Crystal	Symmetry	System	Functional	Remark	Result
amorphous In-Ga oxide (In:Ga = 1:2)	-	O atom (neighbours Ga at 1.82 Å (which has 5 O), Ga at 1.85 Å (4 O), In at 2.09 Å (6 O); 3.66 Å from the defect) at interstitial H (charge -1; as H on metal; nearest metals Ga at 1.5 Å, Ga at 1.9 Å, Ga at 2.8 Å, In at 3.0 Å and Ga at 3.1 Å)	LAK ΔSCF on r2SCAN geometries	not checked against measurements; a learned potential made the glass; usually not the lowest form at this charge; without the cell's charged background, about 0.2 eV higher per unit of positive charge	O 1s binding energy relative to the average for oxygen in the defect-free film -0.24 eV
2×2-reconstructed InN(0001) surface with N adatoms and H coverage	-	reaction NH2(g) + H* → NH3(g) (abstraction by a radical) at a surface N adatom, surface cell area 1.30 nm²	HSE06-D3(BJ)//r2SCAN+rVV10	r2SCAN+rVV10 missed its lab check on barriers; the surface has already gained unpaired spins	ΔE‡ (from the adsorbed state) 0.44 eV; overall kinetic barrier for reaction and desorption (largest cumulative climb between any state and a later one) 1.36 eV
α-cristobalite SiO2(101) with 4.9 single silanols per nm²	-	band of the Mo-O stretch of O bonded to Mo (one mode per cell) at the reacting site after the step O-MoOCl3* + H2S → O-MoOCl2(SH)* + HCl (earlier: MoOCl4 binds at O-H and loses Cl as HCl), 1.6 nm² cell	rev-vdW-DF2	not checked against measurements; the product may have lower forms	out-of-plane IR intensity per cell 4.7 km/mol
perovskite SrZrO3 with 2 La for Sr and 1 Sr vacancy in 8 formula units	-	lowest arrangement found, stress-free, space group Pm, pseudocubic axes a ≤ b ≤ c, single domain at 0 K and fixed strain	DFT-PBEsol	the same calculation in r2SCAN+rVV10 missed its lab check; the cell is polar, so this may be a frozen ferroelectric's response	average total (electronic + ionic) dielectric constant 35.2; zero-frequency relative permittivity along a 36.7; static relative permittivity along the b axis 38.6; c-axis static κ 30.2
beta-Si3N4	P6_3/m	Mg-C pair (Mg(Si)–C(N)), charge 0, spin 1/2, on the N site with 3 Si at a mean 1.73 Å, about C1 symmetry, nucleus: N with 3 Si at 1.71 to 1.72 Å, 2.56 Å from the atom with the most spin	DFT-HSE06	-	¹⁴N HFC principal value Aii (lowest in magnitude) 1.00 MHz; ¹⁴N principal hyperfine coupling constant (middle by magnitude) 1.10 MHz; principal ¹⁴N hyperfine coupling constant of largest magnitude 8.77 MHz; core spin-polarisation contribution to the ¹⁴N Fermi contact term -2.36 MHz
MgO	Fm-3m	Re on Mg's site, in its lowest form at each charge	DD-r2SCAN	the supercell may bias an open shell's anisotropy; not checked against measurements	strain derivative of the defect formation energy, dE_f/dε, for biaxial tension in the (001) plane, q = +2, EF at the VBM -94 meV/%; formation energy change per unit tensile strain under [110] uniaxial stress, q = +2, EF at the valence band maximum -44 meV/%
m-HfO2	-	Ta-Ca pair (Ta(Hf)–Ca(Hf)), charge 0, spin 1/2, about C1 symmetry, nucleus: Hf with 7 O at 2.03 to 2.23 Å, 3.2 Å from the atom with the most spin	r2SCAN on HSE06 geometries	this charge is never the stable one	atomic spin population (Voronoi partitioning) -0.003 electrons
Y2O3 in the amorphous state	-	reaction Y-O + NH3 → Y-NH2 + H-O of one molecule with one Y-O bond, reaction product for a single bond of length 2.19 Å selected for low TS energy, target Y bound to 6 O, departing O bound to 3 Y at 113° and 124° from the bond	r2SCAN+rVV10	a learned potential made the glass; other bonds change too; the attacked bond doesn't fully break	atoms-in-molecules (AIM) charge on the Y undergoing attack 2.23 e; leaving O Bader charge -1.41 e; Bader charge on the N atom of the molecule -1.41 e; QTAIM charge of the transferred H atom 0.61 e
free-standing ZrO2 slab (parent phase: monoclinic P21/c, orientation: (111), cation layers: 6)	-	bare, 1 Ge_Zr per 49 Å² cell, dopants in the second cation layer	r2SCAN+rVV10	not checked against measurements; the k-mesh can miss a band edge	dopant-side surface ionization potential 7.10 eV; ionization energy at the surface far from the dopants 6.97 eV; electron affinity χ on the dopant side 3.04 eV; depth of the conduction band minimum below the vacuum level of the far face 2.91 eV; calculated electronic band gap (counting any surface states) 4.0 eV
reaction C2* → 2 C* on Al/Co-terminated CoAl(110) precovered with 6.6 AlCl per nm²	-	0.91 nm² surface supercell	rev-vdW-DF2	not checked against measurements	ΔrE for separately adsorbed species -0.11 eV
amorphous HfO2 and amorphous SiO2 between TiN(001) electrodes with 1.7 more O per nm²	-	Hf atom (bonded to 4 O at 1.95 to 2.06 Å and 1 Cl at 2.35 Å; bonded to the added Cl; 3.5 Å into the amorphous HfO2 from the electrode's outer plane) at Cl on O's site (2.4 Å into the amorphous HfO2 from the electrode's outer plane) in a stack	PBEsol ΔSCF on r2SCAN geometries	atoms' shifts narrowly missed their lab check; one small model of the interface; the stack has a lower, rebuilt form; includes a wider rearrangement of the stack; a final state screened by an electron from the metal, up to 1 eV under the poorly screened one; the oxide's binding energies are probably too high	Hf 4f binding-energy shift from gaseous HfF4 (Fermi-level reference for the solid, vacuum-level reference for the gas) -8.46 eV
Sr-Ta co-doped m-Hf0.5Zr0.5O2 (P21/c), 3.12 cat% Sr and 6.25 cat% Ta	-	zero stress, one Zr15Hf14Ta2SrO64 special quasirandom structure (SQS)	r2SCAN+rVV10	-	density ρ 7.981 g/cc; effective infrared-active mode frequency 340 cm-1
gas-phase dissociative ionization e⁻ + Ge(OH)(Me-amd) → Ge(Me-amd)⁺ + OH + 2 e⁻	-	Me-amd: N,N'-dimethylacetamidinato	CCSD(T)//ωB97X-D3(BJ)	not checked against measurements	thermochemical threshold at 0 K 9.89 eV
the reaction SiI2CH3* → CH3* + SiI2* on Mo/Si-terminated tetragonal MoSi2(110)	-	-	harmonic transition-state theory on optB88-vdW//rev-vdW-DF2	the same calculation in rev-vdW-DF2 missed its lab check on barriers	200 °C forward rate constant, log10(k/s⁻¹) -8.0; 300 °C forward rate constant, log10(k/s⁻¹) -4.4; 400 °C forward rate constant, log10(k/s⁻¹) -1.9; log10 of the reverse reaction rate per site in s⁻¹ at unit coverages and 300 °C 2.6
Ti2CN	I4_1/amd	Sn diffusing by the vacancy mechanism, ordered-alloy cell, substitutional defect at Ti as a complex with a Ti monovacancy	RPBE on r2SCAN geometries	not checked against measurements; activation energies built on it missed their lab check	3D migration barrier 4.05 eV; highest saddle-point energy for solute jumps, relative to the most stable solute–vacancy pair 2.13 eV
substitutional Rh at the Ni site 1.4 Å below the Al-terminated NiAl(100) surface	-	-	r2SCAN+rVV10 on rescaled rev-vdW-DF2 geometries	the same calculation in rev-vdW-DF2 missed its lab check on pure metals; the clean slab may be magnetic	E_sub (Rh from Rh(s), Ni to FM Ni(s)) -0.81 eV
amorphous Ga-Zn oxide (Ga:Zn = 1:1)	-	O atom (neighbours Ga at 1.92 Å (which has 4 O), Ga at 1.92 Å (4 O), Zn at 2.14 Å (4 O), Zn at 2.15 Å (5 O); 5.27 Å from the defect) at an O vacancy holding one H (charge 0; as H on metal; the missing O was bonded to 2 Ga and 1 Zn; nearest metals Ga at 1.9 Å, Ga at 2.0 Å, Zn at 3.4 Å, Ga at 3.7 Å and Ga at 3.7 Å)	HSE06 on r2SCAN geometries	not checked against measurements; a learned potential made the glass; this form is never the stable one in HSE06	isotropic component of the ¹⁷O hyperfine tensor -82.4 MHz; ¹⁷O hyperfine principal value (smallest in magnitude) -74.8 MHz; principal ¹⁷O HFCC (middle in magnitude) -75.0 MHz; ¹⁷O hyperfine principal value (largest in magnitude) -97.4 MHz
gaseous AsH2(vinyl)	-	name: vinylarsine	binary-encounter-Bethe (BEB) theory on G0W0 levels//ωB97X-D3(BJ)	not checked against measurements	total electron-impact ionization cross section at 70 eV 10.2 Å²; total electron-impact ionization cross section at 100 eV 9.57 Å²; total electron-impact ionization cross section at 200 eV 7.24 Å²; total electron-impact ionization cross section at 500 eV 4.09 Å²; total electron-impact ionization cross section at 1000 eV 2.44 Å²
Cl added to a Si dangling bond backed by two C and one N, near the interface between nitrided SiO2 and the (11-20) face of 4H-SiC	-	0.7 Å on the 4H-SiC side of interface 1	DFT-HSE06	one site in one model; shallow levels aren't counted; a lower structure may be missing; includes a wider rearrangement of the stack	equilibrium defect charge for any Fermi-level position in the band gap of 4H-SiC 0.00 e
single Al atom adsorbed on Hf(0001)	-	-	transition-state theory on r2SCAN+rVV10 with PBEsol's prefactor	this method missed its lab check on barriers; the slab's magnetism may be an artefact	rate constant k_hop(25 °C) per path, easiest direction 4.5e+08 s⁻¹; rate constant k_hop(100 °C) per path, easiest direction 2.9e+09 s⁻¹; rate constant k_hop(250 °C) per path, easiest direction 2.4e+10 s⁻¹; rate constant k_hop(400 °C) per path, easiest direction 7.7e+10 s⁻¹
cubic Sc2O3	Ia-3	Mg on Sc's site next to a vacancy of O, charge +1, on the Sc site with 6 O at 2.08 to 2.16 Å	DFT-r2SCAN	such values missed their lab check, which had only other elements	Sc 2p binding energy shift from the defect-free crystal in the initial-state approximation, for one atom 2.8 Å from the defect centre (lower value of 2 site types at this distance) 0.10 eV; initial-state chemical shift of the scandium 2p binding energy, referenced to the perfect lattice, for the atom with the higher value of 2 distinct kinds lying 2.8 Å from the centre of the defect 0.22 eV; initial-state Sc 2p core-level shift ΔEB with respect to the perfect crystal for the atom at 3.2 Å from the defect centre 0.21 eV; initial-state Sc 2p core-level shift ΔEB with respect to the perfect crystal for the atom at 3.5 Å from the defect centre 0.17 eV; Sc 2p binding energy shift from the defect-free crystal in the initial-state approximation, for one atom 3.6 Å from the defect centre (lower value of 2 site types at this distance) 0.15 eV; initial-state chemical shift of the scandium 2p binding energy, referenced to the perfect lattice, for the atom with the higher value of 2 distinct kinds lying 3.6 Å from the centre of the defect 0.24 eV
In vacancy near the interface of Al2O3 on In-terminated InP(001)	-	3.5 Å into the InP from interface 1, the upper cation-terminated (001) face of InP against Al2O3, site bonded to 4 P	HISS	one site in one model; one charge is only metastable; the defect moves or rebonds away from this site; includes a wider rearrangement of the stack; the same calculation in HSE06 missed its lab check	thermodynamic charge transition level ε(0/-1) referenced to the InP valence band maximum 1.72 eV
Ge(100)-(2×1) with one SH and one H per dimer, all SH on the same side of the dimer row	-	reaction S-H* + ZnEt2 → S-ZnEt* + C2H6 (first ligand exchange), surface cell area 1.28 nm²	r2SCAN+rVV10	this method missed its lab check on barriers	ΔE‡ (from the adsorbed state) 0.50 eV; TS energy vs. separated reactants -0.16 eV; Eb,rev referenced to the adsorbed products 1.89 eV; overall kinetic barrier for reaction and desorption (largest cumulative climb between any state and a later one) 0.50 eV
Ni2Al3	P-3m1	interstitial W next to a vacancy of Ni, in a hole beside the vacant site	PBEsol + defect scattering theory	not checked against measurements	orientationally averaged specific residual resistivity (dilute limit) 49.9 μΩ cm per at.%